Computed values

[r²SCAN] SrZn5 [#62], (0 0 1) face (remark: perhaps lowered by a distortion): γ_surf = 0.99 J/m2
[r²SCAN] Y2Au2In [#127], (1 1 1) face: γ_surf = 1.15 J/m2
[r2SCAN+rVV10] Sr3Ge2O7 [#14], (1 0 0) face (remark: perhaps lowered by a distortion): γ_surf = 0.87 J/m2
[r²SCAN] Ni4Sn [#74], (0 0 1) face: γ_surf = 1.64 J/m2
[r²SCAN] Cd4BeS5 [#82], (2 1 0) face: γ_surf = 0.47 J/m2
[r²SCAN] Ag2MgGeTe4 [#82], (1 0 1) face: γ_surf = 0.30 J/m2
[r²SCAN] La2ZnFeO6 [#148], (11-20) face: γ_surf = 0.96 J/m2
[DFT-LDA] Co2Ga3 [#164], (01-11) face, nonmagnetic calculation: γ_surf = 1.73 J/m2
[r2SCAN+rVV10] Zr3Cd2O [P4132], (110) surface: γ_surf = 1.74 J/m2
[r²SCAN] Pd3Te2 [Cmcm], (110) surface: γ_surf = 0.50 J/m2
[r2SCAN+rVV10] Na3BiMg2O6 [#12], (1 0 -1) face: γ_surf = 1.03 J/m2
[r²SCAN] SrGe6N8 [#44], (1 1 0) face (remark: may be polar): γ_surf = 1.91 J/m2